At the r2SCAN+SOC level, Ru2BaGe2(010) surface (Fddd, #70) (slab thickness = 10.5 Å) shows a mean density of states in a window of roughly ±0.2 eV centred on E_F of 0.595 states/eV per atom. At the DFT-PBEsol level, the (0001) surface of MgAg4Al2 (R-3m) (6.9 Å film) shows a mean density of states in a window of roughly ±0.2 eV centred on E_F of 0.296 states/eV per atom. At the MS-PBEl level, the (110) surface of V4Fe5Ga (P4/mmm) (6.0 Å film) (remark: doubtful) shows a mean density of states in a window of roughly ±0.2 eV centred on E_F of 0.762 states/eV per atom, a spin polarisation near the Fermi level of -30.58 % and a largest local magnetic moment (spin contribution) of 1.591 μB. At the MGGAC level, the (110) surface of TaWCr2 (Fm-3m) (6.4 Å film) shows a mean density of states in a window of roughly ±0.2 eV centred on E_F of 1.203 states/eV per atom. At the DFT-PBEsol level, WTaTi(11-20) surface (P3m1, #156) (slab thickness = 9.0 Å) shows a mean density of states in a window of roughly ±0.2 eV centred on E_F of 1.127 states/eV per atom. According to DFT (r2SCAN), Ni13V2(010) surface (P-1, #2) (slab thickness = 11.4 Å) has a mean density of states in a window of roughly ±0.2 eV centred on E_F of 1.341 states/eV per atom. At the DFT (r2SCAN) level, the (100) surface of RuAl8 (I4/mmm) (12.6 Å film) shows a mean density of states in a window of roughly ±0.2 eV centred on E_F of 0.372 states/eV per atom. According to HISS, CuSr2O2ClI(100) surface (I4mm, #107) (slab thickness = 4.0 Å) has a mean density of states in a window of roughly ±0.2 eV centred on E_F of 0.112 states/eV per atom. According to DFT (r2SCAN), the (100) surface of V4Pd (Fmmm) (10.7 Å film) has a mean density of states in a window of roughly ±0.2 eV centred on E_F of 1.197 states/eV per atom. According to hybrid DFT (HSE06), the (110) surface of VIr8 (I4/mmm) (11.4 Å film) has a mean density of states in a window of roughly ±0.2 eV centred on E_F of 0.835 states/eV per atom. According to DFT (r2SCAN), the (101) surface of Hf5AlPb2 (I4/mcm) (7.4 Å film) has a mean density of states in a window of roughly ±0.2 eV centred on E_F of 0.752 states/eV per atom. At the hybrid DFT (HSE06) level, a (100) film of Fe7Ni3 (about 13 Å thick ({110} on the underlying cubic axes), with Ru for the outermost Fe) shows a mean density of states in a window of roughly ±0.2 eV centred on E_F of 0.396 states/eV per atom, a spin polarisation near the Fermi level of -37.55 % and a largest local magnetic moment (spin contribution) of 3.201 μB.